Within LC-ωPBE-D3(BJ)/SMD//B3LYP-D4, Ge–O bond cleavage in Ge(OH)₃-OSiH₃ (a cluster model of SiGe oxide) by aqueous OH⁻ (1 additional explicit water molecule(s), etchant 1 mol/L, associative pathway) (remark: this method missed its lab check; the change with temperature is unreliable; with so few waters the barrier may be far off) is found to have a log10 of the pseudo-first-order Eyring rate constant per bond in s⁻¹ at 80 °C and 1 mol/L etchant of 7.9.
Within LC-ωPBE-D3(BJ)/SMD//B3LYP-D4, the hydrolytic cleavage of the Si-C bond in aqueous Si(OH)₃-CH₃ (a cluster representing a low-k OSG dielectric) (+2 explicit H2O, pure H2O, direct, no adduct) (remark: this method missed its lab check; the change with temperature is unreliable) is found to have a lg(k/s⁻¹) per bond from Eyring theory in pure H2O at 80 °C of -20.7 and a lg(k/s⁻¹) per bond from Eyring theory in pure H2O at 160 °C of -16.4.